Calculated properties

We ran HSE on a neutral Se monovacancy (V_Se) (site 2 of 3) in ordered ZnS0.25Se0.75 [No. 8] (32-atom simulation cell, with respect to the elemental phases) (remark: doubtful: it includes the strain energy of another functional's geometry) and found that its E_f is 3.6 eV.
When a sheet of CoRe2O8 [P-3m1] (1 layer) is calculated with rev-vdW-DF2, the net magnetization is 0.3 μB per atom.
We ran GGA-PBEsol on a Ba-for-Gd substitution (Ba_Gd) (site 2 of 3) in Gd3SbO3 [No. 12] (8.33% Ba doping) (remark: not the ground state) and found that its density of states within about 0.4 eV of the Fermi energy is 0.268 states/eV per atom, its DOS spin polarization near EF is -76.22 % and its maximum spin magnetic moment on a single atom is 6.837 Bohr magnetons.
When a Pd-for-Ge substitution (Pd_Ge) in GeBi2Te4 [No. 166] (site fraction 1/4) is calculated with GGA-PBEsol, the net magnetic moment of the simulation cell (spin only) is 0.000 Bohr magnetons and the maximum spin magnetic moment on a single atom is 0.000 Bohr magnetons.
When Li6Ba4TaNbN8 [No. 5] is calculated with LAK, the directionally averaged hole effective mass (harmonic mean) is 1.853 m_e.
We ran optB88-vdW on a Ga-for-Ge substitution (Ga_Ge) (site 2 of 2) in SrGe3 [No. 139] (site fraction 1/24) and found that its density of states within about 0.4 eV of the Fermi energy is 0.422 states/eV per atom.
When Ba2Mg6Ga3 [No. 157] is calculated with r²SCAN, the a-axis length is 8.660 Å and the c-axis lattice parameter is 4.664 Å.
We ran PET-OMat-S+D3(BJ) (machine-learned potential) on Ga6Te3SeS2 [No. 8] and found that its Voigt–Reuss–Hill shear modulus is 13.76 GPa, its modulus of elasticity (Hill average) is 34.41 GPa and its Poisson's ratio (Hill) is 0.251.
When a neutral Rb monovacancy (V_Rb) in RbNaZnS2 [No. 15] (30-atom simulation cell, with respect to the elemental phases) is calculated with r²SCAN, the E_f is 3.4 eV.
We ran r²SCAN on the (11-20) surface plane of TiNbMo4Ru2 [No. 166] (8.8 Å thin film) and found that its specific surface energy is 2.5 J m-2.
When the (110) surface plane of Mn2Fe3Pt2Ni3 [No. 99] (5.5 Å thin film) is calculated with r2SCAN+rVV10 (remark: not the ground state), the electron work function is 4.7 eV.
When a Tl-for-Al substitution (Tl_Al) in Zr2AgAl [No. 123] (site fraction 1/8) is calculated with HISS, the density of states within about 0.4 eV of the Fermi energy is 0.625 states/eV per atom.